Compound	Symmetry	Case	Functional	Remark	Result
Au3TaS3Te	R3m	-	BEEF-vdW	-	volume 28.5 Å³/atom
MnP-type GePt	-	-3% biaxial strain in the (001) plane	HSE12s	-	density of states within about 0.2 eV of the Fermi level 0.198 states/eV per atom; energy relative to the unstrained cell 25.18 meV/atom; mean in-plane stress, positive in tension -8.609 GPa
CsPbCO3F	P-6m2	+1% biaxial strain in the (0001) plane	HSE06 hybrid DFT	-	lowest optical phonon at the zone centre (negative if imaginary) -100.5 cm⁻¹
CuInSn	R-3m	-	r2SCAN meta-GGA	-	theoretical band gap 0.00 eV
PPt5Ti	P4/mmm	on the lattice of ScPt5P	GGA-PBEsol	-	density of states within about 0.2 eV of the Fermi level 0.609 states/eV per atom
NbReSeTe3	P3m1	-	HSE06 hybrid DFT	doubtful: it includes the strain energy of another functional's geometry	energy of formation -0.34 eV/atom
Ag2AuMg3Pd6	C2/m	-0.8% biaxial strain in the (001) plane	r2SCAN meta-GGA	-	lattice constant a 9.364 Å; lattice constant b 5.797 Å; lattice constant c 6.961 Å; density 9.934 g/cm³; mean distance to the nearest neighbour 2.751 Å; shortest distance from Ag to its first shell of neighbours 2.751 Å
C2N3Nb4V	P-6m2	-	GGA-PBEsol	-	density of states within about 0.2 eV of the Fermi level 0.491 states/eV per atom; shear modulus (Hill average) 179.6 GPa; Young's modulus (Hill average) 453.1 GPa; elastic constant C11 552.7 GPa; elastic constant C12 207.4 GPa; elastic constant C13 137.7 GPa